First-principles data

Task: estimate the rev-vdW-DF2 result for one germanium atom incorporated on the cobalt sublattice of CoAl at 4.1 Å below the Al/Co-terminated (110) face (remark: this method missed its lab check on pure metals).
Answer: substitution energy (Ge taken from solid Ge, Co returned to ferromagnetic solid Co) 2.71 eV

Q: What does r²SCAN give for fluorite CoSi2(110) with 8.3 O atoms per nm², deposited at random and annealed (mean of 2 samples, 120 Å² surface cell) (remark: the bare face reconstructs in this cell)?
A: The mean Co-O bond length between added atoms and the substrate is 2.12 Å and the mean Si-O bond length between added atoms and the substrate is 1.67 Å.

Task: estimate the DD-PBE0 on HSE06 geometries result for a vacancy of N in BN (F-43m) (charge 0, spin 1/2, about D2d symmetry, nucleus: B with 4 N at 1.56 Å, 2.52 Å from the atom with the most spin, mean of 8 alike).
Answer: isotropic ¹¹B hyperfine coupling a 7.49 MHz, axial ¹¹B hyperfine coupling b (A∥ = a + 2b) 0.98 MHz, quadrupole coupling eQVzz/h of ¹¹B 0.06 MHz and net spin on the atom (in its Voronoi cell) 0.008 electrons

Q: What does ωB97X-D3(BJ) give for the transition state of the gas-phase oxidative addition RuCl4 + H2 → RuH2Cl4 (singlet path) (remark: spin-contaminated)?
A: The H-H distance (breaking bond) is 0.91 Å, the H-H Mayer bond order (breaking bond) is 0.48, the Ru-H distance (shorter forming bond) is 1.65 Å, the Ru-H Mayer bond order (shorter forming bond) is 0.49, the Ru-H distance (longer forming bond) is 1.66 Å and the Ru-H Mayer bond order (longer forming bond) is 0.41.

Q: What does r²SCAN give for glide on (112) with slip vector 1/2[11-1] in AlFe (Pm-3m) (remark: not checked against measurements)?
A: The unstable stacking fault energy (relaxed only along the normal) is 1195 mJ/m², the fraction of the slip at the energy's maximum (relaxed only along the normal) is 0.5, the greatest restoring stress (relaxed only along the normal) is 17.14 GPa and the fault energy after the whole slip (relaxed only along the normal) is 449 mJ/m².

Task: estimate the r2SCAN+rVV10 result for the reaction C2H2(g) → C2H2* (addition to dangling bonds; one C atom bonds to each site) at neighbouring atoms of two dimers in one row (bare Ge and bare Ge) on clean Si(001)-2×1 (2.36 nm² cell) (remark: a state with two lone dangling bonds may have a lower, spin-polarized form).
Answer: zero-point correction to the reaction energy (from the separated reactants to the product) 0.13 eV

Task: estimate the optB88-vdW//rev-vdW-DF2 result for SiBr2Cl_ads → SiBrCl_ads + Br_ads on silicon-terminated TiSi2(111) with the C54 structure (remark: not checked against measurements).
Answer: reaction energy (each species adsorbed separately) 0.00 eV

Task: estimate the r2SCAN+rVV10 result for a P4mm BaTiO3(001) slab between two SrO-terminated SrMoO3(001) electrodes held at the same potential (17 cation planes thick, ending in TiO2, cubic perovskite SrMoO3 strained to fit the film, abrupt single-domain model, planes counted from the interface that the polarization points away from) (remark: not checked against measurements).
Answer: out-of-plane polar cation-anion offset in cation plane 1 0.12 Å, out-of-plane polar cation-anion offset in cation plane 2 0.10 Å, out-of-plane polar cation-anion offset in cation plane 3 0.10 Å, out-of-plane polar cation-anion offset in cation plane 4 0.09 Å, out-of-plane polar cation-anion offset in cation plane 5 0.11 Å and out-of-plane polar cation-anion offset in cation plane 6 0.09 Å

Q: What does DLPNO-CCSD(T)/CBS//B3LYP-D4 plus ωB97M-V/SMD solvation give for the process HF + GeH(OH)(GeH3)2 → GeH4 + GeHF(OH)(GeH3) in the aqueous phase (undissociated molecules at 1 mol/L in pure water, no explicit solvent) (remark: checked against only a few measurements; the continuum hydrates HF too weakly)?
A: The Gibbs energy of reaction at 25 °C is -39.9 kJ/mol.

Task: estimate the PBE0-D4//rev-vdW-DF2 result for the sublimation Al2(C9H10NO)2(Me)4(s) → Al2(C9H10NO)2(Me)4(g) (C9H10NO has SMILES [O-]C1CCCc2cccnc21) (molecular crystal, space group C2, 1 formula unit per primitive cell, an ordered model of a disordered crystal) (remark: the same calculation in rev-vdW-DF2 missed its lab check on differences between like compounds).
Answer: static sublimation energy (no vibrations) 163.9 kJ/mol, sublimation enthalpy at 298 K (estimated as the static energy minus 2RT) 158.9 kJ/mol and D4 dispersion part of the static sublimation energy 163.5 kJ/mol

Task: estimate the r2SCAN with a full core hole result for an O atom (of a hydroxyl; neighbours Ga at 1.95 Å (which has 4 O), In at 2.31 Å (5 O), In at 2.37 Å (5 O); H at 0.983 Å; 0.98 Å from the defect) at interstitial H (charge +1; as a hydroxyl; nearest metals Ga at 2.4 Å, Ga at 2.6 Å, In at 2.7 Å, In at 2.8 Å and In at 2.8 Å) in non-crystalline InGaZnO4 (1 eV broadening, energy scale calibrated to ZnO's measured peak) (remark: such values missed their lab check; a learned potential made the glass).
Answer: onset of the O K-edge absorption (where the cross-section reaches 0.25 Mb) 533.65 eV, centroid of the O K-edge absorption (over 528 to 548 eV) 539.43 eV, peak energy of the O K-edge absorption (1st of 2 peaks) 538.4 eV and peak energy of the O K-edge absorption (2nd of 2 peaks) 544.9 eV

Q: What does scalar-relativistic Hartree-Fock give for an isolated neutral Ni–Zr atom pair (lowest electronic state found, relative to the separate atoms) (remark: not checked against measurements)?
A: The interaction energy (0.6 Å apart) is 1000.8 eV, the interaction energy (0.7 Å apart) is 540.7 eV, the interaction energy (0.8 Å apart) is 301.9 eV, the interaction energy (0.9 Å apart) is 176.7 eV, the interaction energy (1 Å apart) is 107.4 eV and the interaction energy (1.1 Å apart) is 66.88 eV.